Simulation summary

Within PBEsol on r2SCAN+rVV10 geometries, B1 MgO in which 2 Mg atoms are replaced by Sc and 2 more by Li, in 16 formula units (lowest-energy config. found, stress = 0, SG C2/m, pseudocubic a ≤ b ≤ c) (remark: not checked against measurements) is found to have a mean Mg Born charge Z* parallel to a of 2.01 e, an average Born dynamical charge of Mg along b of 2.00 e, a mean Z*$_{cc}$(Mg) of 2.00 e, a mean Sc Born charge Z* parallel to a of 3.65 e, an average Born dynamical charge of Sc along b of 3.48 e and a mean Z*$_{cc}$(Sc) of 3.48 e.
The band of the Si-O stretch of OH bonded to Si (mixed with the bend of OH bonded to Si; motion of the slab's own bonds; 6 modes per cell) at the reacting site before the step Mo(CO)6 → Mo(CO)5* + CO on α-cristobalite SiO$_{2}$(101) slab bearing 4.9 single silanols (≡Si-OH) per square nanometer of surface (simulation cell of 1.6 nm²) was studied in r2SCAN+rVV10, where its average bond length for the stretching mode equals 1.630 Å, its longitudinal Cartesian force constant between the bonded atoms equals 26.3 eV/Å² and its fraction of the band's vibrational character from the assigned motion equals 55 %.
An O atom (bonded to 3 Ga; 2.73 Å from the defect) at an O vacancy holding two H (charge 0; as two H on metals; the missing O was bonded to 3 Ga; nearest metals Ga at 1.7 Å, Ga at 2.1 Å, Ga at 2.9 Å, Ga at 3.2 Å and Ga at 3.5 Å) in amorphous Ga2O3 was studied in HSE06 on r2SCAN geometries (remark: such values missed their lab check; a learned potential made the glass), where its C_Q (e²qQ/h) of ¹⁷O equals 6.47 MHz.
Within r2SCAN+rVV10, 4-layer GaS with AbbA CaaC AccA CbbC stacking (stacking listed bottom to top, anions in uppercase) (remark: not checked against measurements) is found to have a contribution of layer 1 from the bottom to the conduction band minimum of 9 %, a contribution of layer 2 from the bottom to the conduction band minimum of 41 %, a contribution of layer 3 from the bottom to the conduction band minimum of 41 % and a contribution of layer 4 from the bottom to the conduction band minimum of 9 %.
A loss peak (mostly the O-H stretch of OH bonded to Hf) in the infrared difference spectrum (after less before, reacting groups only, field normal to the surface, 20 cm-1 line width) of the step O-H* + MoOCl4 → O-MoOCl3* + HCl on hydroxylated monoclinic HfO2(-111), with 2.3 terminal OH and 2.3 bridging OH per nm² (1.3 nm² cell) was studied in r2SCAN+rVV10 (remark: not checked against measurements; other bonds also changed, which the equation doesn't show; the product may have lower forms), where its magnitude of the negative IR difference peak per cell, as the intensity of one line of equal height equals 13 km/mol.
The etch step *NH + HBr(g) → Br (on 3 Mo) + *NH-H (HBr splitting its H-Br bond; once the site has reacted with 1 HBr) on bare beta-Mo$_{2}$N(001) (cell area 1.44 nm²) was studied in r2SCAN+rVV10 (remark: r2SCAN+rVV10's magnetism here may be an artefact; the surface is metastable, as it has a lower form), where its d_N-H (new bond, product) equals 1.02 Å.
The recoil ejection of Al from the surface of hydroxylated α-Al$_{2}$O$_{3}$(0001) with 15.3 bridging OH per nm² (Al bonded to 6 O atoms of the slab and 1.76 Å lower than the highest atom, initial velocity along the outward normal, 1.37 nm² supercell, T = 0 K) was studied in HSE06 on r2SCAN geometries (remark: not checked against measurements), where its ΔE for removal of neutral Al to infinity (all atoms frozen) equals 17.85 eV.
Within LC-ωPBE-D3(BJ)/SMD//B3LYP-D4, Al-N bond breaking by F⁻(aq) in AlN modeled as an Al(OH)F(H$_{2}$O)-NHAl(OH)$_{2}$(H$_{2}$O) cluster (3 added explicit waters, c(etchant) = 1 mol/L, via initial addition of the new group to the metal) (remark: this method missed its lab check; the metal has fewer neighbors than in many solids, so may react far more easily than its film; the metal may hold too few waters; ωB97M-V's barriers on metals are below measured ones; forms with a further bridge, which can be much lower, were left out) is found to have an overall free-energy barrier ΔG‡ (25 °C, largest climb from the reactants or any earlier minimum) of 49.0 kJ/mol and a log10 of the reaction rate per bond in 1/s from the Eyring equation at 25 °C with 1 M etchant of 4.2.
Within r2SCAN+rVV10, the etch step XeF2(g) → F (on 1 C) + XeF (on 1 C) (XeF2 breaking its Xe-F bond) on bare diamond(100) with symmetric dimers (2×1) (in-plane cell area of 1.01 nm²) (remark: its k-points omit Γ, so the gap may be too wide; r2SCAN+rVV10's magnetism here may be an artefact) is found to have an E$_{HOMO}$ − E$_{vac}$ of the slab before reaction of -5.95 eV and a vacuum-referenced lowest unoccupied eigenvalue of the slab prior to the step of -4.12 eV.
subsurface interstitial N under the Rh(100) surface (the most weakly bound atom of an adsorbed layer of 10.4 N atoms/nm² (6 per cell), with the others left on the surface, most stable site 2.15 to 4.3 Å deep) was studied in rev-vdW-DF2, where its maximum host-atom displacement induced by all N atoms in the cell equals 1.16 Å and its elastic energy stored in the cell's host lattice by all its nitrogen atoms equals 4.65 eV.
Within rev-vdW-DF2, the reaction of adsorbed MoBr$_{4}$ with adsorbed Al to give adsorbed MoBr$_{3}$ and adsorbed AlBr on Mo(110) pre-covered with 14.3 Al atoms per nm² (A = 1.12 nm²) is found to have a Mo-Br bond length in the transition state (breaking bond) of 3.00 Å, a transition-state Br–Al distance for the bond being formed of 2.52 Å, a ν‡ (magnitude of the imaginary frequency, fixed slab) of 48 1/cm, a net Bader charge of the adsorbate at the transition state of -2.42 e and a zero-point vibrational energy correction to the forward reaction barrier of -0.01 eV.
Within ωB97X-D3(BJ), the exchange reaction In(C$_{2}$H$_{5}$)$_{2}$F(g) + Zn(C$_{2}$H$_{5}$)$_{2}$(g) → In(C$_{2}$H$_{5}$)$_{3}$(g) + Zn(C$_{2}$H$_{5}$)F(g) is found to have a new In–C bond length in the first product of 2.16 Å, a MBO(In–C) for the new bond in the first product of 0.98, a Hirshfeld atomic charge of indium in product 1 of 0.57 e, a distance between the newly bonded Zn and F atoms in the second product of 1.76 Å, a MBO of the newly formed Zn–F bond in product 2 of 0.79 and a Hirshfeld charge on Zn in the second product of 0.56 e.
A silicon–vacancy defect pair (SiAl–VAs) in zinc-blende AlAs (F$\bar{4}$3m) (most stable configuration of each charge state) was studied in HSE06 (remark: the pair may not be bound; not checked against measurements), where its lowest principal value of the elastic dipole tensor for q = +2, E$_{F}$ = E$_{VBM}$ (positive = expansive) equals -0.2 eV, its intermediate principal value of the elastic dipole tensor (positive = expansive) for charge state +2, Fermi level at the VBM equals -0.2 eV and its P$_{1}$ in the +2 charge state for E$_{F}$ = E$_{v}$ (elastic dipole principal values ordered P$_{1}$ ≥ P$_{2}$ ≥ P$_{3}$, positive for dilatation of the crystal) equals 0.4 eV.
Iron diffusion by exchange with a vacancy in cubic IrAl (Pm$\bar{3}$m) (substitutional on the Ir site, paired with V_Ir) was studied in r2SCAN (remark: this method missed its lab check; the ideal crystal is unstable in this method; may not be converged with the cell's size; an upper bound), where its activation energy of diffusion at a fixed vacancy concentration equals 5.07 eV.
Within LC-ωPBE-D3(BJ)/SMD//B3LYP-D4, HF$_{2}$⁻-mediated Ge–O bond cleavage in the GeF$_{3}$-OSi(OH)$_{3}$ cluster model of germanium silicate in aqueous solution (3 extra explicit H2O, [etchant] = 1 M, associative pathway) (remark: this method missed its lab check) is found to have a relative free energy ΔG of the adduct IM1 at 25 °C (separated reactants taken as zero) of -56.5 kJ/mol, a Gibbs free energy of TS2 (Ge–O bond formation) relative to the separated reactants at 25 °C of -40.1 kJ/mol, a second-intermediate free energy referenced to the free reactants (adduct, 25 °C) of -72.8 kJ/mol, a TS3 Gibbs energy vs. free reactants (3 H transfers, 25 °C) of -60.8 kJ/mol, a free energy of adduct intermediate IM3 with respect to the isolated reactants at 25 °C of -62.7 kJ/mol and a ΔG(isolated reactants → Ge–O cleavage TS4) at 25 °C of -36.3 kJ/mol.
the uncharged aqueous species [Hf(C$_{7}$H$_{5}$O$_{2}$)(OH)$_{3}$(H$_{2}$O)$_{2}$] (pentagonal bipyramidal, singlet, ligand bound by 2 carboxyl O; ligand, in any protonation state: benzoate) was studied in ωB97M-V/SMD//B3LYP-D4 with 12 explicit outer waters, where its total intrinsic atomic orbital (IAO) charge on the outer waters equals -0.12 e.
Within PBEsol on r2SCAN geometries, In migration by the vacancy mechanism in HfN (Fm-3m) (on Hf's site, paired with a vacancy of Hf, rich limits set by the pure elements or spontaneous vacancies, ignoring other compounds) (remark: the same calculation in r2SCAN missed its lab check; diffusion in real samples may be far faster) is found to have a diffusion activation energy at the equilibrium vacancy concentration under Hf-rich conditions of 6.45 eV and a diffusion activation energy at the equilibrium vacancy concentration under N-rich conditions of 4.55 eV.
gaseous TeCl(NHtBu) (name: (tert-butylamido)chlorotellurium) was studied in ωB97M-V//ωB97X-D3(BJ), where its change in anion energy upon geometry optimization from the neutral structure equals -1.28 eV.
Within r2SCAN, interstitial oxygen near the interface between amorphous Al$_{2}$O$_{3}$ and the underlying amorphous InGaZnO$_{4}$ (6.0 Å into amorphous InGaZnO$_{4}$ from interface 2, bonded to 2 O at charge +2 and to 1 Ga + 3 In + 1 Zn at charge -2) (remark: one site in one model; the defect moves or rebonds away from this site; not converged with the cell's size; the same calculation in HSE06 missed its lab check) is found to have an effective U for charge state 0 of 0.92 eV.
a Ga dangling bond (backed by three N) with Mg in place of the Ga near the interface of SiO2 on the polar faces of Al0.25Ga0.75N (0.6 Å into the Al0.25Ga0.75N from interface 1, the metal face, (0001), of Al0.25Ga0.75N against SiO2) was studied in r2SCAN (remark: one site in one model; shallow levels aren't counted), where its stable charge state q for E$_{F}$ anywhere in the Al$_{0.25}$Ga$_{0.75}$N band gap equals 0.00 e.
Within CCSD(T)//ωB97X-D3(BJ), dissociative electron capture by gaseous SbH$_{2}$(NiPr$_{2}$) to form the SbH$_{2}$⁻ anion and neutral NiPr$_{2}$ (remark: not checked against measurements) is found to have a thermochemical reaction threshold ΔE(0 K) of 0.66 eV.
Within HSE06 on r2SCAN geometries, amorphous Zr$_{2}$Al$_{2}$O$_{7}$ with one added Y atom (charge: +3, configurational average over supercells) (remark: not checked against measurements; a learned potential made the glass; a lower path may be missing) is found to have a ΔE‡ for 10 Å migration from the lowest-energy site of 4.34 eV.
subsurface interstitial O under the N-terminated ε-TaN(10$\bar{1}$1) surface (4.8 O/nm² adlayer (4 per cell), weakest-bound atom placed in its most stable position at most 2.15 Å beneath the surface, all others adsorbed) was studied in rev-vdW-DF2 (remark: this method missed its lab check on pure metals; metastable, as a structure with another adatom moved lies lower), where its energy relative to the O adatom equals 1.53 eV.
perovskite BaTiO$_{3}$:Ca,Zr (1 Ca_Ba + 1 Zr_Ti per 8 f.u.) (single SQS realization in space group R3m, no external stress, a ≤ b ≤ c in the pseudocubic frame) was studied in LDA (remark: the same calculation in r2SCAN+rVV10 missed its lab check; the cell is polar, so this may be a frozen ferroelectric's response), where its soft-mode frequency ω$_{s}$ in the a direction equals 54 1/cm, its ω$_{soft}$ (E ∥ b) equals 54 1/cm, its frequency of the soft mode polarized along c equals 54 1/cm, its soft-mode share of the a-axis lattice permittivity equals 0.39, its relative contribution of the soft mode to the lattice dielectric constant along b equals 0.39 and its fractional soft-mode contribution to ε$_{ion}$ along c equals 0.39.
Within r2SCAN+rVV10 on rescaled rev-vdW-DF2 geometries, C adsorbed on Si/Ti-terminated TiSi(210) (axes b < c < a, 1.0 C atoms/nm², most stable site) (remark: the same calculation in rev-vdW-DF2 missed its lab check on pure metals) is found to have an E$_{ad}$ for CH$_{4}$(g) → C(ad) + 2 H$_{2}$(g) (E$_{ad}$ < 0 exothermic) of 2.46 eV.
V solute in orthorhombic MoN (Pnma) (chemical potentials bounded by the elemental phases or spontaneous vacancy formation, competing compounds not considered) was studied in RPBE on r2SCAN geometries (remark: the same calculation in r2SCAN missed its lab check; the perfect host can distort, which makes this less sure; this route is in doubt), where its Q (V_Mo mechanism, equilibrium, Mo-rich, from the most stable site) equals 2.81 eV and its equilibrium E$_{a}$ for Mo-vacancy-assisted diffusion from the ground-state site, N-rich equals 2.37 eV.
Within r2SCAN+rVV10, a tetragonal P4mm BaTiO$_{3}$(001) ferroelectric capacitor with Pt(001) electrodes under short-circuit boundary conditions (17 cation layers with BaO termination, fcc Pt coherently strained to the film in-plane, ideal abrupt interfaces, single domain, full Pb substitution of the outermost cation plane at the top interface, polarization directed toward the bottom interface) (remark: not checked against measurements) is found to have a zero-field polarization along the film normal for the mid-film geometry of 37.0 μC cm⁻², an electric displacement field (D) at the film midplane of 37.5 μC cm⁻², an out-of-plane strain ε$_{zz}$ in the middle of the film (vs. bulk at the same in-plane lattice constants) of 0.3 % and a mean out-of-plane polar shift between the cation and anion sublattices in the bulk of 0.14 Å.
The reaction O-H* + O-AlMeCl* → (O)2AlCl* + CH4 (later ligand exchange; following O-H* + AlMe2Cl → O-AlMeCl* + CH4; the grafted Al is bonded to one O and two OH of the surface) on amorphous Ta$_{2}$O$_{5}$ surface with an OH density of 4.7 nm⁻² (surface supercell of 1.27 nm²) was studied in transition-state theory on r2SCAN+rVV10 (remark: this method missed its lab check on barriers; one patch of a glass that a learned potential made), where its log10 of the rate coefficient for crossing the barrier, in s⁻¹, at 100 °C equals 3.3, its log10 of the rate coefficient for crossing the barrier, in s⁻¹, at 200 °C equals 5.1, its log10 of the rate coefficient for crossing the barrier, in s⁻¹, at 300 °C equals 6.3 and its log10 of the rate coefficient for crossing the barrier, in s⁻¹, at 400 °C equals 7.1.
Al on the Si site at the Si-terminated NiSi$_{2}$(111)/Si-terminated 3C-SiC(111) coincidence interface (most open Si site substituted (one solute per 1.13 nm²), 9:13 commensurate cells, misorientation 13.9°, SiC strains 2.9% and 2.9%) was studied in r2SCAN (remark: not checked against measurements; an idealized interface, with no sites tried inside the SiC), where its bulk-to-segregation-site energy difference for the solute, substitutional in bulk NiSi$_{2}$ as reference (negative = exothermic segregation) equals 1.11 eV.
Within HSE06-D3(BJ)//r2SCAN+rVV10, a neutral N atom on Si's site in H-covered Si(001)-2×1, strained by −1.5% in its plane (2.29 nm² cell) (remark: r2SCAN+rVV10 missed its lab check; includes a rearrangement of the surface; the dopant has lost some of that site's bonds) is found to have a segregation energy to the 2nd atomic layer from the 9th (negative = energetically favored) of -0.83 eV.
Within HSE06 ΔSCF on r2SCAN+rVV10 geometries, a C atom (in a molecule with no bond to the surface; bonded to N and 3 C) of intact adsorbed Ta(NtBu)(NEt2)3 on β-Si$_{3}$N$_{4}$(0001) slab terminated by 6.0 NH$_{2}$ and 6.0 NH per square nanometer of surface (at a coverage of 0.67/nm²) (remark: not checked against measurements) is found to have a core-level C 1s binding-energy shift (relative to C bonded to N and 3 C in gaseous Ta(NtBu)(NEt2)3) of -0.74 eV.
the reaction cyclo[C(CH3)CH(SiI2)CHCHCH]* → cyclo[C(CH3)CH(SiI)CHCHCH]* + I* on Sc/Si-terminated ScSi(010) (axes c < a < b) was studied in RPBE//rev-vdW-DF2 (remark: not checked against measurements; an adsorbate has partly split), where its reaction energy at infinite separation of the adsorbed species equals -0.38 eV.